First-principles data

α-GaN, pair made of a N vacancy defect and Ga-site Sn, defect charge of 0
functional: r2SCAN
remark: the vacancy's electrons may be shared out unevenly
Bader charge of Ga (one atom 2.2 Å from the defect's centre): 1.30 e
Bader charge of Ga (mean over 2 atoms 2.4 Å from the defect's centre): 1.08 e
Bader charge of N (one atom 2.5 Å from the defect's centre): -1.59 e
Bader charge of N (one atom 2.6 Å from the defect's centre): -1.61 e
Bader charge of N (one atom 2.7 Å from the defect's centre): -1.61 e
Bader charge of N (one atom 3.0 Å from the defect's centre): -1.60 e

monoclinic Ga2O3, pair made of H at an interstitial site and O-site F, O site (3 × Ga, 1.84–1.94 Å), q = 0
functional: r2SCAN
Bader charge of Ga (one atom 3.0 Å from the defect's centre): 2.02 e
Bader charge of O (one atom 3.3 Å from the defect's centre): -1.30 e
Bader charge of O (mean over 2 atoms 3.5 Å from the defect's centre): -1.31 e
Bader charge of O (one atom 3.6 Å from the defect's centre): -1.30 e
Bader charge of Ga (one atom 4.2 Å from the defect's centre): 1.99 e